Computed values

PBEsol predicts that tetragonal Ti-Cr compound Ti5Cr [P4/mmm] has an energy of formation of 0.1 eV/atom.
r2SCAN predicts that Pd4CuSi3 [P4/mmm] has an energy of formation of -0.3 eV/atom.
Measurements on Ta2O5 (phase not stated) find a formation enthalpy of -2090 kJ/mol, or -3.09 eV/atom (298 K). SevenNet-0 (machine-learned potential) predicts that Ta2O5 [Cmmm] has an energy of formation of -2.9 eV/atom.
OFR2 gives trigonal VWCN [P3m1] (remark: doubtful: it includes the strain energy of another functional's geometry) an energy of formation of -0.7 eV/atom.
LDA gives orthorhombic ordered Mg0.2Hg0.8S0.2Te0.8 [Imm2] (remark: doubtful: it includes the strain energy of another functional's geometry) an energy of formation of -0.3 eV/atom.
r2SCAN predicts that rhombohedral BeZn4S3Te2 [R3m] has an energy of formation of -0.7 eV/atom.
In the lab, CaO2 (C11, I4/mmm) shows a formation enthalpy of -652.7 kJ/mol (298.15 K). TPSS gives cubic calcium oxide (CaO2) [Pa-3] (remark: doubtful: it includes the strain energy of another functional's geometry) an energy of formation of -2.0 eV/atom.
SCAN gives tetragonal Ti-Ta-Au compound TiTaAu [P4/nmm] an energy of formation of -0.4 eV/atom.